Computed values

According to r²SCAN, an O vacancy with added NH near the interface of nitrided SiO2 on the polar faces of 4H-SiC (0.9 Å into the amorphous SiO2 from interface 1, the Si face, (0001), of 4H-SiC against nitrided SiO2) (remark: one site in one model; the passivant doesn't stay bonded at the defect; this method missed its lab check) has a relaxed C-H bond length, charge 0 of 1.087 Å, a harmonic C-H stretch frequency at charge 0 of 3119 1/cm, a C-H stretch wavenumber with anharmonic correction, charge 0 of 2997 1/cm, a harmonic C–²H stretching frequency, charge state 0 of 2290 1/cm and an anharmonically corrected C-D stretch wavenumber for charge state 0 of 2224 1/cm.